Calculated properties

A dilute Cu solute in trigonal Ti₃W₄C₇ (#156) was studied in r2SCAN, where its Cu solution energy E_sol equals 3.40 eV, its enthalpy of solution of Cu at saturation equals 3.40 eV, its relaxation volume of the Cu solute equals -0.8 Å^3 and its enthalpy of solution at saturation relative to that from the pure element equals 0.00 eV. A dilute Cu solute in trigonal ZrTa₂C₃ (#164) was studied in r2SCAN, where its Cu solution energy E_sol equals 2.62 eV, its enthalpy of solution of Cu at saturation equals 2.62 eV, its relaxation volume of the Cu solute equals 8.9 Å^3 and its enthalpy of solution at saturation relative to that from the pure element equals 0.00 eV. A dilute Cu solute in tetragonal TaW₂Mo₂ (#139) was studied in r2SCAN, where its Cu solution energy E_sol equals 1.78 eV, its enthalpy of solution of Cu at saturation equals 1.78 eV, its relaxation volume of the Cu solute equals -4.6 Å^3 and its enthalpy of solution at saturation relative to that from the pure element equals 0.00 eV. A dilute Cu solute in cubic Ti₃VC₄ (#221) was studied in r2SCAN, where its Cu solution energy E_sol equals 2.53 eV, its enthalpy of solution of Cu at saturation equals 2.53 eV, its relaxation volume of the Cu solute equals 9.2 Å^3 and its enthalpy of solution at saturation relative to that from the pure element equals 0.00 eV. A dilute Cu solute in trigonal Hf₂TaW₂C₅ (#156) was studied in r2SCAN, where its Cu solution energy E_sol equals 2.26 eV, its enthalpy of solution of Cu at saturation equals 2.26 eV, its relaxation volume of the Cu solute equals -0.8 Å^3 and its enthalpy of solution at saturation relative to that from the pure element equals 0.00 eV. A dilute Cu solute in rhombohedral TiVB₂C (#166) was studied in r2SCAN, where its Cu solution energy E_sol equals 1.93 eV, its enthalpy of solution of Cu at saturation equals 1.93 eV, its relaxation volume of the Cu solute equals 8.6 Å^3 and its enthalpy of solution at saturation relative to that from the pure element equals 0.00 eV. Within r2SCAN, a dilute Cu solute in cubic CsNa₂ (#227) is found to have a Cu solution energy E_sol of 1.37 eV, an enthalpy of solution of Cu at saturation of 1.37 eV, a relaxation volume of the Cu solute of -30.6 Å^3 and an enthalpy of solution at saturation relative to that from the pure element of 0.00 eV. Within r2SCAN, a dilute Cu solute in Os2Al3 (I4/mmm) is found to have a Cu solution energy E_sol of 0.71 eV, an enthalpy of solution of Cu at saturation of 0.71 eV, a relaxation volume of the Cu solute of 0.0 Å^3 and an enthalpy of solution at saturation relative to that from the pure element of 0.00 eV.